Computed values

At the HSE06 level, monoclinic ZnPtCl6 (C2, monoclinic) shows a theoretical layer band gap of 3.67 eV.
According to HSE06, trigonal Sn2Sb2Se5 (P-3m1, trigonal) has a theoretical layer band gap of 0.51 eV.